Substitutional Si on the Ga site (Si_Ga) (next to 6 Co and 2 Fe) in FeCo₅Ga₆ (space group C2/m, monoclinic) (on 1 of 12 sublattice sites) was studied in r2SCAN meta-GGA, where its unit-cell parameter a equals 6.950 Å, its cell length b equals 12.02 Å, its unit-cell edge length c equals 4.005 Å, its doped-site bond distance d_avg, averaged over the 8 nearest neighbours equals 2.397 Å and its volume change per atom equals -0.942 %. A neutral missing Co atom (v_Co) in Co₂In₃ (space group P3̄m1, trigonal) (30-site supercell) was studied in GGA-PBEsol (remark: doubtful), where its total magnetization of the cell equals 2.032 Bohr magnetons. Within MGGAC, Cu₆AlSn (space group P6̄m2, hexagonal) is found to have a N(E) within ~0.4 eV of EF of 0.282 states/eV per atom. Within r2SCAN meta-GGA, Ti₅Au₂Al (space group I4/mmm, tetragonal) is found to have a unit-cell parameter a of 4.046 Å, a unit-cell edge length c of 16.29 Å, a density of 8.221 g/cm3, an average distance from each atom to its closest neighbor of 2.793 Å and a closest atom–atom distance of 2.773 Å. Within HSE06 hybrid DFT, a neutral W vacancy (site 3 of 4) in TaW (space group P-1) (32-atom cell) is found to have a N(E) within ~0.4 eV of EF of 0.634 states/eV per atom. Within GGA-PBEsol, a neutral missing Sb atom (v_Sb) (site 7 of 7) in In₄Ga₃Sb₇ (space group Imm2, orthorhombic) (28-site supercell) is found to have a calculated energy gap between occupied and unoccupied states of 0.000 eV. Within HSE06 hybrid DFT, SrCaSnO₄ (space group Cmcm, orthorhombic) is found to have a formation enthalpy of -2.44 eV per atom. Fe₅Ni (010) (space group C2/m, monoclinic) (film thickness 14.6 Å) was studied in HSE06 hybrid DFT (remark: not the ground state; doubtful), where its workfunction equals 3.66 eV. The (001) surface of CdAs2 (space group P41212) (15.5 Å film) was studied in r2SCAN meta-GGA, where its E_vac − E_VBM equals 4.77 eV. Within DFT-LDA, the (001) surface of SrAgVTe3 (space group P21/m) (9.4 Å film) is found to have a magnetic moment of 0.33 Bohr magnetons per atom. Within MN15, a neutral missing Se atom (v_Se) (site 2 of 2) in ordered NaAlS₀.₅Se₁.₅ (space group C2, monoclinic) (48-site supercell) is found to have a calculated largest gap near EF of 4.539 eV and a calculated energy gap between occupied and unoccupied states of 4.539 eV. Within PBEsol+DMFT, TiNiGeSi (space group Pmn2₁, orthorhombic) is found to have a calculated band-gap energy of 0.00 eV. Within OFR2, substitutional Hg on the Al site (Hg_Al) in NiCu₂Al (space group P4/mmm, tetragonal) (on 1 of 8 sublattice sites) is found to have a N(E) within ~0.4 eV of EF of 0.413 states/eV per atom. Substitutional Pb on the Ga site (Pb_Ga) in Sc₂ZnGa (space group P4/mmm, tetragonal) (on 1 of 8 sublattice sites) was studied in TM, where its N(E) within ~0.4 eV of EF equals 0.613 states/eV per atom. Within HSE06 hybrid DFT, a neutral missing Cu atom (v_Cu) in LuCu₂O₄ (space group I4₁/a, tetragonal) (28-site supercell) is found to have a N(E) within ~0.4 eV of EF of 0.001 states/eV per atom, a total magnetization of the cell of 1 Bohr magnetons and a maximum atom-resolved spin moment of 0.695 Bohr magnetons. A neutral missing Ba atom (v_Ba) in Ba₂Au₄In₃Sb (space group P4̄m2, tetragonal) (30-site supercell) was studied in rMS-RPBEl, where its N(E) within ~0.4 eV of EF equals 0.478 states/eV per atom.